Computed values

Q: What does DFT-PBE give for rock-salt RbBr in Fm-3m?
A: The computed energy band gap is 4.19 eV.
As measured, RbBr (Fm-3m) has a band gap of 7.51 eV (NaCl structure).

Task: estimate the PET-OMAD-S (machine-learned potential) result for NbPtS4 in P2/m (remark: doubtful: it includes the strain energy of another functional's geometry).
Answer: ΔH_f -0.62 eV atom⁻¹

Task: estimate the optB88-vdW result for trigonal TiAsCl in P3m1 (+2% (0001) biaxial strain).
Answer: energy difference ΔE with respect to the unstrained lattice 6.133 meV/atom and average in-plane stress (tensile positive) 2.165 GPa

Q: What does optB88-vdW give for Ti3VC2N2 in Cm (-2.4% biaxial strain in the (001) plane)?
A: The density of states within about 0.2 eV of the Fermi energy is 0.418 states/eV per atom.

Q: What does LAK give for orthorhombic Ba3Ti2SnO9 in Cmm2?
A: The computed energy band gap is 2.99 eV.

Q: What does HSE03 give for indium nitride (InN)?
A: The computed energy band gap is 0.39 eV.
Experiment gives InN (P63mc) a band gap of 0.67 eV (wurtzite, 300 K).

Q: What does vdW-DF give for tetragonal HfZr3S8 in P-4m2?
A: The lowest zone-centre optic mode frequency (negative when imaginary) is -79.77 cm⁻¹.

Q: What does DFT-PBEsol give for monoclinic Ti2WNiSi4 in Pm (-3% (100) biaxial strain)?
A: The a-axis lattice constant is 5.145 Å, the lattice parameter b is 3.545 Å, the c lattice constant is 5.904 Å, the crystal density is 6.982 g/cc, the mean distance to the closest neighbouring atom is 2.402 Å and the shortest Ni–neighbor distance in the first coordination shell is 2.303 Å.

Task: estimate the DFT-r2SCAN result for orthorhombic CdPbZr2S6 in Pmm2.
Answer: ΔH_f -1.15 eV atom⁻¹

Q: What does DFT-PBE give for cubic Sr2RuSnO6 in Fm-3m?
A: The net spin moment is 0.20 μB per atom.

Task: estimate the DFT-HSE06 result for a sheet of SnGeSe2 (+0.8% uniaxial strain in its plane, at right angles to a shortest lattice vector) (remark: doubtful: the k-points may have missed a band edge, or a crossing of bands).
Answer: computed smallest valence-to-conduction band gap at the same k-point 1.515 eV

Task: estimate the SevenNet-l3i5 (machine-learned potential) result for orthorhombic WMoO6 in Pmm2 (uniaxial [001] strain of +1.5%).
Answer: energy difference ΔE with respect to the unstrained lattice 1.281 meV/atom and uniaxial normal stress (compression negative) 1.748 GPa

Task: estimate the LDA (VWN) result for monoclinic Ni4Al2BiSb in Pm (uniaxial [001] strain of +1%).
Answer: density of states within about 0.2 eV of the Fermi energy 0.417 states/eV per atom

Q: What does DFT (LDA) give for trigonal TiMoCN in P3m1 (-3.6% (10-10) biaxial strain) (remark: doubtful: the k-mesh, or the interpolation on it, may be too coarse)?
A: The density of states within about 0.2 eV of the Fermi energy is 0.356 states/eV per atom.

Task: estimate the DFT-PBEsol result for trigonal Ge5Si3 in P3m1 (ε = +3.6% along [1-100], all other strain components zero).
Answer: mean distance to the closest neighbouring atom 2.419 Å, shortest Ge–neighbor distance in the first coordination shell 2.402 Å and distance from Ge to its farthest first-shell neighbor 2.485 Å

Q: What does SevenNet-l3i5 (machine-learned potential) give for GeSiO4 in C2 (+1.6% biaxial strain in the (001) plane)?
A: The energy difference ΔE with respect to the unstrained lattice is 1.741 meV/atom and the average in-plane stress (tensile positive) is 1.049 GPa.

Task: estimate the PET-OMat-S (machine-learned potential) result for TaNbN2 in P-6.
Answer: second-order elastic constant C44 182.9 GPa, ν_H 0.259, longitudinal sound velocity v_l (polycrystalline) 6.956 km/s, polycrystalline transverse sound velocity 3.969 km/s and Debye temperature derived from elastic moduli 578.6 K

Q: What does CHGNet 0.3.0 (machine-learned potential) give for tetragonal FePdCo2 in I4/mmm (-2.4% (001) biaxial strain)?
A: The energy difference ΔE with respect to the unstrained lattice is 0.785 meV/atom and the average in-plane stress (tensile positive) is -0.747 GPa.

Task: estimate the EAM (force field) result for TiMo3Fe8 in P3m1.
Answer: G_VRH 84.54 GPa, Hill-averaged Young's modulus 222.8 GPa, second-order elastic constant C11 330.5 GPa, second-order elastic constant C12 145.7 GPa, second-order elastic constant C13 140.5 GPa and second-order elastic constant C33 322.0 GPa

Q: What does DFT-PBE give for monoclinic In3GaP4 in Cm?
A: The a-axis lattice constant is 15.32 Å, the lattice parameter b is 4.123 Å, the c lattice constant is 7.149 Å, the crystal density is 4.469 g/cc, the mean distance to the closest neighbouring atom is 2.485 Å and the β (conventional cell) is 117.7 degrees.

Task: estimate the DFT-PBEsol result for rhombohedral Mg2Cd2HgS5 in R3m (ε = -2.25% along [0001], all other strain components zero).
Answer: energy difference ΔE with respect to the unstrained lattice 3.647 meV/atom and uniaxial normal stress (compression negative) -2.107 GPa

Q: What does LAK give for tetragonal ScZnTlC2 in P-4m2 (15 GPa) (remark: doubtful)?
A: The density of states within about 0.2 eV of the Fermi energy is 0.041 states/eV per atom.

Task: estimate the MACE-MPA-0 (machine-learned potential) result for BaCaNb2O6 in P4mm.
Answer: ΔH_f -2.87 eV atom⁻¹

Q: What does vdW-DF give for rock-salt AgCl in Fm-3m (+1.5% biaxial strain in the (110) plane)?
A: The energy difference ΔE with respect to the unstrained lattice is 1.058 meV/atom and the average in-plane stress (tensile positive) is 0.465 GPa.